Calculated properties

We ran RPBE on r2SCAN+rVV10 geometries on (001)-oriented o-Hf0.5Zr0.5O2 (Pca2_1) between two shorted LaNiO3(001) electrodes terminated by NiO2 planes (8 cation planes thick, ordered alloy, cubic perovskite LaNiO3 strained to fit the film, abrupt single-domain model, polarization counted from cubic fluorite) (remark: not checked against measurements; the electrode is strained by up to 6.2%; an electrode reconstructed; a band edge is near the Fermi level in r2SCAN+rVV10, so carriers may spill into the film) and found that its electric field in the film perpendicular to the interfaces (positive in the polarisation direction) is -0.3 MV/cm.
We ran LC-ωPBE-D3(BJ)/SMD//B3LYP-D4 on In-As bond oxidation in an aqueous medium with H2O2 as the oxidizing agent (InAs represented by an In(OH)2(H2O)-AsH2 cluster) (multistep oxidation in 1 M etchant with 4 extra explicit solvent waters) (remark: this method missed its lab check; B3LYP-D4 and ωB97M-V disagree, so the saddle may be misplaced; the metal has fewer neighbors than in many solids, so may react far more easily than its film; the metal may hold too few waters; ωB97M-V's barriers on metals are below measured ones) and found that its Gibbs free energy barrier at 25 °C (largest rise from the reactants or any preceding minimum) is 139.8 kJ mol⁻¹ and its log10 of the reaction rate per bond in 1/s from the Eyring equation at 25 °C with 1 M etchant is -11.7.
We ran RPBE at r2SCAN's lattice on the (Hf_Y + O_i) complex in cubic O3Y2 (space group Ia-3, #206) (charge -2, C1 symmetry, local vibrational mode: the highest of 3, mainly a stretch of Hf-O) (remark: its lab check passed, but had no case like this) and found that its harmonic frequency is 670 cm⁻¹.
We ran PBEsol on HSE06 geometries on the (C_N + P_Si) complex in orthorhombic N2OSi2 (space group Cmc21, #36) (spin-1/2 center with charge -1 and roughly C1 symmetry) (remark: this charge is never the stable one) and found that its net spin magnetization summed over all C sites is 0.02 electrons, its net spin magnetization summed over all N sites is 0.29 electrons, its net spin magnetization summed over all O sites is 0.18 electrons, its net spin magnetization summed over all P sites is 0.42 electrons and its net spin magnetization summed over all Si sites is 0.09 electrons.
We ran DFT-r2SCAN on Zr on Ga's site next to a vacancy of Ga in beta-Ga2O3 (space group C2/m) (on the Ga site with 4 O neighbours at a mean 1.84 Å and the Ga site with 4 O neighbours at a mean 1.84 Å, net spin 2 μB at charge 0 and 1 μB at charge -1) (remark: it has rearranged away from the named sites; one charge is never the lowest (negative U); this method missed its lab check) and found that its (0/-) charge transition level above the VBM is 1.02 eV and its (0/-) charge transition level below the CBM is 2.00 eV.
We ran DFT-HSE06 on interstitial H near the interface of SiO2 on Si0.5Ge0.5(001) strained to Si (5.4 Å into the amorphous SiO2 from interface 1, bonded to 1 O at charge +1, bonded to 1 Si at charge -1) (remark: one site in one model; its depth differs with its charge) and found that its total spin magnetisation in charge state +1 is 0.00 μ_B, its shortest interatomic distance from the H atom to a bonded neighbour, O, charge state +1 is 1.031 angstrom and its IAO charge of the H atom, charge state +1 is 0.41 e.
We ran r2SCAN with half a core hole on the O atom (of those within 4 Å) whose 1s level changes most at an O vacancy (charge 0) in amorphous ternary oxide containing gallium and zinc in a mole ratio of 5 to 1 (remark: such values missed their lab check; a learned potential made the glass; some sites include a lasting rearrangement of the glass) and found that its averaged shift in the mean absorption energy of the O K edge relative to the same atom without the defect, 7 sites bonded to 3 Ga is -0.13 eV and its change in centroid energy of an atom's O K-edge absorption on introducing the defect, averaged over the 3 sites with a first coordination shell of 3 Ga and 1 Zn is -0.16 eV.
We ran RPBE//rev-vdW-DF2 on Co(CO)4* on Co/Si-terminated CoSi(100) precovered with 5.1 CH3/nm² (slab cell with a surface area of 1.17 nm²) (remark: the same calculation in rev-vdW-DF2 missed its lab check on clean surfaces; a pose with a barely broken bond is lower; an adsorbed state may be short-lived; it may split as it lands) and found that its adsorption energy, with more negative values meaning stronger binding is -0.43 eV.
We ran HISS on an O vacancy near the SiO2/Al0.25Ga0.75N interface, polar faces of Al0.25Ga0.75N (5.6 Å into the amorphous SiO2 from interface 1, the metal face, (0001), of Al0.25Ga0.75N against SiO2, at a site bonded to 2 Si, Fermi level at the VBM of Al0.25Ga0.75N, against O2 molecules) (remark: one site in one model; not checked against measurements) and found that its defect formation energy in charge state 0 is 6.82 eV.
When the gas-phase reaction V(SiMe3)Cl3 → VCl3 + SiMe3 is calculated with a collision-limit estimate on r2SCAN-D4//PBE0-D3(BJ) (remark: not checked against measurements), the upper-limit estimate of log10(k∞ / s⁻¹) at T = 200 °C is 0.7, the upper-limit estimate of log10(k∞ / s⁻¹) at T = 300 °C is 4.0 and the upper-limit estimate of log10(k∞ / s⁻¹) at T = 400 °C is 6.3.
When a short-circuited Pd(111)/wurtzite Ga0.67Sc0.33N(0001)/Pd(111) capacitor (8 ML (cation planes), zigzag-chain ordered alloy, fcc Pd strained in-plane to the film, ideal abrupt interfaces, single domain, interface that P points into) is calculated with r2SCAN+rVV10 (remark: not checked against measurements), the vertical distance between the outermost film cations and the electrode's surface plane is 2.26 angstrom, the out-of-plane buckling of the electrode's atomic layer adjacent to the film is 0.25 angstrom, the Bader charge per unit area of the electrode half nearer the interface is -3.09 e/nm², the avg. Bader charge, outermost film N is -1.63 e and the Δz_max of the film's N beyond its outermost cations is -0.56 angstrom.
We ran DFT-HSE06 on Os_Hf in monoclinic HfO2 (charge +3, spin 1/2, about C1 symmetry, nucleus: Hf with 7 O at 2.03 to 2.27 Å, 3.46 Å from the atom with the most spin) (remark: hardly checked against measurements for such a metal; the isotropic part lacks core polarization) and found that its smallest-magnitude principal value of the ¹⁷⁷Hf hyperfine tensor is 13.8 MHz, its hafnium-177 hyperfine interaction tensor eigenvalue with the middle absolute value is 14.2 MHz and its ¹⁷⁷Hf principal hyperfine coupling constant (largest in magnitude) is 19.7 MHz.